PBEsol+D3(BJ) predicts that a nanosheet of Bi2Se2Te (both in-plane lattice constants changed by +0.75%) has an ionization energy of 5.88 eV. r²SCAN predicts that a nanosheet of WMoS4 (uniaxial strain εyy = -1.5%, y in-plane and ⊥ shortest lattice vector) has an ionization energy of 6.04 eV. HSE06 gives a nanosheet of InBiPF (remark: doubtful) an ionization energy of 5.06 eV. PBEsol predicts that a sheet of SnGeBi4S8 has an ionization energy of 5.84 eV. PBE gives a sheet of TiSnS4 an ionization energy of 6.39 eV. PBEsol predicts that a nanosheet of SnPtSe4 has an ionization energy of 5.44 eV. PBEsol gives a sheet of AgBiCl4 an ionization energy of 6.22 eV. rev-vdW-DF2 gives a nanosheet of MoTeSe an ionization energy of 5.08 eV. PBE+D3(BJ) predicts that a nanosheet of Ga2SeS (uniaxial ε = +1% along the shortest lattice translation) (remark: doubtful) has an ionization energy of 5.85 eV. HSEsol predicts that a nanosheet of BN (uniaxial ε = -2.4% along the shortest lattice translation) has an ionization energy of 6.64 eV. PBEsol predicts that a sheet of In2SeS (remark: doubtful) has an ionization energy of 6.30 eV. PW91 predicts that a sheet of GaSe (+1% uniaxial strain along a shortest lattice vector) has an ionization energy of 5.86 eV. HSE06@PBE predicts that a nanosheet of BaSn3O4 (lattice fixed to that of PbSn3O4) (remark: doubtful) has an ionization energy of 3.63 eV. PBEsol predicts that a nanosheet of GeWTe3 has an ionization energy of 4.38 eV. rSCAN gives a nanosheet of InS (both in-plane lattice constants changed by +1%) an ionization energy of 6.01 eV. PBEsol predicts that a nanosheet of NaSbSeTe (uniaxial ε = -2.4% along the shortest lattice translation) has an ionization energy of 4.52 eV. LDA gives a sheet of InGaSSe an ionization energy of 5.92 eV. PBEsol predicts that a nanosheet of GeSnS4 has an ionization energy of 6.48 eV. LDA gives a nanosheet of WCrO6 (remark: doubtful) an ionization energy of 9.25 eV. r²SCAN predicts that a nanosheet of BiScSeTe2 (uniaxial ε = +2.4% along the shortest lattice translation) has an ionization energy of 5.63 eV. HSE06 gives a nanosheet of HfZrS4 (both in-plane lattice constants changed by +0.75%) an ionization energy of 6.99 eV. PBE predicts that a nanosheet of CdI2 has an ionization energy of 6.22 eV. HSE06@PBE predicts that a nanosheet of Sn3Se5S (both in-plane lattice constants changed by +3%) (remark: doubtful: the k-points may have missed a band edge, or a crossing of bands) has an ionization energy of 6.80 eV. HSE06@PBE gives a nanosheet of AlS an ionization energy of 5.85 eV.